DFT results

| Crystal | Symmetry | System | Method | Remark | Work function [eV] |
|---|---|---|---|---|---|
| monoclinic Ag<sub>8</sub>In<sub>2</sub>Sn intermetallic | No. 12 | (110) facet, 8.1 Å film | r2SCAN | - | 4.14 |
| monoclinic potassium europium palladium oxide KEuPdO<sub>3</sub> | No. 12 | (100) facet, 12.6 Å film | PBEsol | - | 3.00 |
| cubic magnesium indium nitride Mg<sub>6</sub>In<sub>2</sub>N | No. 225 | (111) facet, 10.2 Å film | HSEsol | - | 3.83 |
| tetragonal Ir<sub>4</sub>Al intermetallic | No. 87 | (001) facet, 9.6 Å film | LDA | - | 5.58 |
| IrCo2 | P-6m2 | (11-20) surface, 6.5 Å film | HISS | not the ground state | 4.43 |
| Ta<sub>5</sub>Mo<sub>4</sub>Co intermetallic | - | (110) slab, about 9 Å thick, with Pt for the outermost Co | HSE06 | - | 4.83 |
| tetragonal FeRh<sub>2</sub>Al<sub>3</sub> intermetallic | No. 123 | (101) facet, 8.3 Å film | v2-sregTM | - | 4.22 |
| monoclinic yttrium bismuth telluride Y<sub>3</sub>BiTe<sub>2</sub> | No. 12 | (010) facet, 13.0 Å film | PBEsol | - | 3.08 |
| tetragonal SrY<sub>4</sub>In<sub>5</sub> intermetallic | No. 123 | (110) facet, 10.6 Å film | HSE06 | - | 3.49 |
| Zr2NiCu | P21/m | (001) surface, 11.9 Å film | r2SCAN | - | 2.99 |
| molybdenum gallium carbide Mo<sub>2</sub>GaC | - | (10-10) slab, about 8 Å thick, with Sn for the outermost Ga | HISS | - | 4.36 |
| hexagonal Nb<sub>4</sub>AuSiC<sub>2</sub> | No. 187 | (11-20) facet, 7.9 Å film | PBEsol | - | 4.01 |
| LaAuZn2 | Cmcm | (001) surface, 6.8 Å film | r2SCAN | - | 3.94 |
| hexagonal MgCu<sub>3</sub>Ga<sub>2</sub> intermetallic | No. 194 | (10-10) facet, 10.8 Å film | r2SCAN | - | 4.63 |
| cubic Ti<sub>6</sub>CSb<sub>2</sub> | No. 225 | (111) facet, 9.6 Å film | r2SCAN | - | 4.02 |
| hexagonal Au<sub>2</sub>Cu<sub>3</sub>In intermetallic | No. 189 | (10-10) facet, 12.7 Å film | r2SCAN+SOC | - | 4.83 |